HfFePtAl in F-43m, cubic, (1 1 0)-oriented surface, 8.7-Å-thick slab by DFT (r2SCAN) => surface energy per unit area 1.82 J/m²